Compound  Space group  System  Theory  Result  measured
Al1 Co7 Ni2  P2/m  -  r2SCAN  theoretical density 8.33 g/cc; energy relative to competing phases 84 meV/atom; atomisation energy per atom 4.67 eV atom⁻¹; Fermi-level density of states 0.76 per eV per atom  -
As1 Fe1 O6 Y1  Pna21  -  r2SCAN+U+rVV10  theoretical density 5.52 g/cc; energy relative to competing phases 172 meV/atom  -
ferroelectric Sn2P2S6  -  -  r2SCAN  theoretical density 3.31 g/cc; energy relative to competing phases -31 meV/atom; atomisation energy per atom 3.52 eV atom⁻¹  density 3.54 g/cm³ (298 K)
As1 Br1 Sn2  R-3m  nonmagnetic calculation  r2SCAN+rVV10  theoretical density 5.76 g/cc; atomisation energy per atom 3.18 eV atom⁻¹; Fermi-level density of states 0.035 per eV per atom  -
O7 Sb1 W1 Y1  P21/c  -  r2SCAN+rVV10  theoretical density 6.72 g/cc; atomisation energy per atom 6.09 eV atom⁻¹  -
Mo2 Ni1 O7  P-1  -  r2SCAN+U+rVV10  theoretical density 4.17 g/cc; energy relative to competing phases 48 meV/atom  -
Ba1 Bi2 Si1  P21  -  r2SCAN  theoretical density 7.01 g/cc; energy relative to competing phases 66 meV/atom; atomisation energy per atom 3.35 eV atom⁻¹; Fermi-level density of states 0.15 per eV per atom  -
Fe3 Ga1 Ir4  Im-3m  -  r2SCAN  theoretical density 15.49 g/cc; energy relative to competing phases -9 meV/atom; atomisation energy per atom 5.95 eV atom⁻¹; Fermi-level density of states 0.15 per eV per atom  -
C1 Mg2 N2 O1  C2/m  -  r2SCAN+rVV10  theoretical density 2.86 g/cc; energy relative to competing phases 31 meV/atom; atomisation energy per atom 5.47 eV atom⁻¹  -
Cu1 Ga3 O6  P2/m  -  r2SCAN  theoretical density 5.86 g/cc; energy relative to competing phases 51 meV/atom; atomisation energy per atom 4.62 eV atom⁻¹; Fermi-level density of states 0.06 per eV per atom  -
ordered Ta0.5Nb0.5SiN3  Pmm2  -  r2SCAN  theoretical density 4.89 g/cc; energy relative to competing phases 174 meV/atom; atomisation energy per atom 6.30 eV atom⁻¹  -
Mg1 O1 Pb1 Sr2  P4/mmm  -  r2SCAN+rVV10  theoretical density 5.86 g/cc; atomisation energy per atom 3.77 eV atom⁻¹; Fermi-level density of states 0.174 per eV per atom  -
Cu1 Ga1 Ti6  P4/mmm  -  r2SCAN  theoretical density 5.49 g/cc; energy relative to competing phases 53 meV/atom; atomisation energy per atom 4.52 eV atom⁻¹; Fermi-level density of states 0.89 per eV per atom  -
Be4 P2 S1  P42/nmc  -  r2SCAN+rVV10  theoretical density 2.29 g/cc; energy relative to competing phases 12 meV/atom; atomisation energy per atom 4.25 eV atom⁻¹  -
O4 Se2 Sr1 V2  P-1  -  r2SCAN  theoretical density 4.22 g/cc; energy relative to competing phases 80 meV/atom; atomisation energy per atom 5.29 eV atom⁻¹; Fermi-level density of states 0.11 per eV per atom  -
Fe1 S1  C2/c  -  r2SCAN  theoretical density 4.91 g/cc; energy relative to competing phases 80 meV/atom; atomisation energy per atom 4.28 eV atom⁻¹  Fe1 S1 (NiAs type, P63/mmc): cohesive energy 4.14 eV per atom; Fe1 S1 (troilite, P-62c): density 4.83 g/cm³
Mg2 O1  P-3m1  -  r2SCAN  theoretical density 2.67 g/cc; energy relative to competing phases 29 meV/atom; atomisation energy per atom 4.04 eV atom⁻¹; Fermi-level density of states 0.12 per eV per atom  -
Cu5 Mn1 O4  P21/c  -  r2SCAN+U  theoretical density 6.00 g/cc; energy relative to competing phases 56 meV/atom  -
TaNi3Si  Imm2  no spin  r2SCAN  theoretical density 10.59 g/cc; atomisation energy per atom 5.79 eV atom⁻¹; Fermi-level density of states 0.488 per eV per atom  -
Sc1 Si3 Y3  Pnma  -  r2SCAN  theoretical density 4.19 g/cc; energy relative to competing phases 14 meV/atom; atomisation energy per atom 5.18 eV atom⁻¹; Fermi-level density of states 0.62 per eV per atom  -
Tl5Si2  Cmmm  -  r2SCAN  theoretical density 9.37 g/cc; energy relative to competing phases 36 meV/atom; atomisation energy per atom 2.79 eV atom⁻¹; Fermi-level density of states 0.35 per eV per atom  -
Ag2Zn  P-3m1  no spin  r2SCAN+rVV10  theoretical density 9.75 g/cc; atomisation energy per atom 2.68 eV atom⁻¹; Fermi-level density of states 0.273 per eV per atom  -
Hg1 Ni1 O2  P63/mmc  -  r2SCAN+U  theoretical density 9.35 g/cc  -
Co2 Cr1 Nb1  F-43m  -  r2SCAN  theoretical density 8.36 g/cc; energy relative to competing phases 241 meV/atom; atomisation energy per atom 4.67 eV atom⁻¹; Fermi-level density of states 0.58 per eV per atom  -